First-principles data

crystal  symmetry  theory  result
In1 N2 Sc1  I4_1/amd, tetragonal  DFT-r2SCAN  elastic stiffness coefficient c13 140.4 GPa; elastic stiffness coefficient c33 327.4 GPa; elastic stiffness coefficient c44 147.8 GPa; Poisson's ratio (Hill) 0.246; longitudinal wave speed cL in a polycrystal 7.458 km s⁻¹; transverse elastic wave velocity in the polycrystal 4.327 km s⁻¹
Ca1 I1 Na1 Te1  R3m, rhombohedral  DFT-PBEsol  elastic stiffness coefficient c13 13.55 GPa; elastic stiffness coefficient c33 29.54 GPa; elastic stiffness coefficient c44 10.84 GPa; Poisson's ratio (Hill) 0.270; longitudinal wave speed cL in a polycrystal 3.056 km s⁻¹; transverse elastic wave velocity in the polycrystal 1.715 km s⁻¹
SrZrAg2  P4/mmm  DFT-PBEsol  elastic stiffness coefficient c13 48.60 GPa; elastic stiffness coefficient c33 108.5 GPa; elastic stiffness coefficient c44 28.61 GPa; direction-averaged Drude plasma frequency 3.673 eV; in-plane Drude plasma frequency 4.184 eV; intraband plasma energy for polarisation parallel to the c axis 2.337 eV
MgZn3Se4  P-4m2  DFT-PBEsol  elastic stiffness coefficient c13 49.79 GPa; elastic stiffness coefficient c33 81.96 GPa; elastic stiffness coefficient c44 30.83 GPa; Poisson's ratio (Hill) 0.325; longitudinal wave speed cL in a polycrystal 4.377 km s⁻¹; transverse elastic wave velocity in the polycrystal 2.228 km s⁻¹
PdAuCu  I4mm  DFT-PBEsol  elastic stiffness coefficient c13 177.0 GPa; elastic stiffness coefficient c33 193.2 GPa; elastic stiffness coefficient c44 93.32 GPa; direction-averaged Drude plasma frequency 6.610 eV; in-plane Drude plasma frequency 6.630 eV; intraband plasma energy for polarisation parallel to the c axis 6.569 eV
ScRh2Pt  P4/mmm  BEEF-vdW  elastic stiffness coefficient c13 140.1 GPa; elastic stiffness coefficient c33 260.1 GPa; elastic stiffness coefficient c44 122.6 GPa; Poisson's ratio (Hill) 0.278; longitudinal wave speed cL in a polycrystal 5.087 km s⁻¹; transverse elastic wave velocity in the polycrystal 2.820 km s⁻¹
Cs1 S1 Sc1 Te1  R3m, rhombohedral  DFT-PBEsol  elastic stiffness coefficient c13 24.27 GPa; elastic stiffness coefficient c33 86.34 GPa; elastic stiffness coefficient c44 25.58 GPa; Poisson's ratio (Hill) 0.251; longitudinal wave speed cL in a polycrystal 3.900 km s⁻¹; transverse elastic wave velocity in the polycrystal 2.249 km s⁻¹
Cd4Zn3S6Se  R3m  DFT-PBEsol  elastic stiffness coefficient c13 45.07 GPa; elastic stiffness coefficient c33 118.5 GPa; elastic stiffness coefficient c44 18.48 GPa; Poisson's ratio (Hill) 0.348; longitudinal wave speed cL in a polycrystal 4.418 km s⁻¹; transverse elastic wave velocity in the polycrystal 2.132 km s⁻¹